Calculated properties

Within HSE06 hybrid DFT, a nitrogen-on-oxygen substitution adjacent to a niobium-on-zirconium substitution (NO–NbZr) in baddeleyite (zirconia) (charge -1, spin 1/2, on the O site with 4 Zr at a mean 2.21 Å, about C1 symmetry, nucleus: O with 2 Zr at 2.03 to 2.07 Å and 1 Nb at 2.12 Å, 2.12 Å from the atom with the most spin) is found to have a ¹⁷O principal hyperfine coupling constant (smallest in magnitude) of -2.24 MHz, an intermediate-magnitude principal value of the ¹⁷O hyperfine tensor of 4.15 MHz, a ¹⁷O principal hyperfine coupling constant (largest in magnitude) of 5.31 MHz and a core-polarization contribution to the ¹⁷O isotropic hyperfine coupling constant of 0.19 MHz. Within HSE06 hybrid DFT, Mg on Al's site in theta-Al2O3 [C2/m] (charge +1, spin 1, on the Al site with 6 O at a mean 1.93 Å, about Cs symmetry, nucleus: O with 3 Al at 1.77 to 1.87 Å, 2.62 Å from the atom with the most spin, mean of 2 alike) is found to have a ¹⁷O principal hyperfine coupling constant (smallest in magnitude) of -0.12 MHz, an intermediate-magnitude principal value of the ¹⁷O hyperfine tensor of -0.14 MHz, a ¹⁷O principal hyperfine coupling constant (largest in magnitude) of -16.2 MHz and a core-polarization contribution to the ¹⁷O isotropic hyperfine coupling constant of 4.31 MHz. Within HSE06 hybrid DFT, a silicon-on-hafnium substitution adjacent to a titanium-on-hafnium substitution (SiHf–TiHf) in polar orthorhombic hafnium oxide [Pca21, No. 29] (charge -3, spin 3/2, about C1 symmetry, nucleus: O with 3 Hf at 2.08 to 2.14 Å, 5.76 Å from the atom with the most spin) (remark: a state with opposed spins is lower; the ground state is unsure; the electron may be partly the host's own) is found to have a ¹⁷O principal hyperfine coupling constant (smallest in magnitude) of -13.4 MHz, an intermediate-magnitude principal value of the ¹⁷O hyperfine tensor of -13.4 MHz, a ¹⁷O principal hyperfine coupling constant (largest in magnitude) of -17.7 MHz and a core-polarization contribution to the ¹⁷O isotropic hyperfine coupling constant of 0.85 MHz.